Calculated properties

With r²SCAN+rVV10, we obtain for a surface Co atom (bonded to 7 Si, and to S of the adsorbate; 0.3 Å below the adsorbate-free surface's top heavy atom) beside intact adsorbed H2S on adsorbate-free (111) surface of CoSi2 with Si/Co/Si as its top three atomic layers (coverage 0.91 per nm²) (remark: at best metastable, as a reacted form is lower) a shortest Co-Si bond distance of 2.30 Å, a longest Co-Si bond distance of 2.51 Å and a bond length between surface Co and adsorbate S of 2.24 Å.